| Formula | Symmetry | Method | Fall of the electrons' velocity between the field of its maximum and twice that field [%] | Maximum drift velocity of electrons [10⁷ cm/s] | Field at which electrons reach 90% of their maximum velocity [kV/cm] | Electron mobility along the field by Monte Carlo [cm²/(V s)] | Field at the electrons' peak velocity [kV/cm] | Mean energy of electrons at 100 kV/cm [eV] |
|---|---|---|---|---|---|---|---|---|
| tetragonal ordered InAs0.2P0.8 | I-4, no. 82 | ensemble Monte Carlo (on r2SCAN's valleys corrected by HSE06) | 35 | 2.71 | 6.9 | 6300 | 9.7 | 1.174 |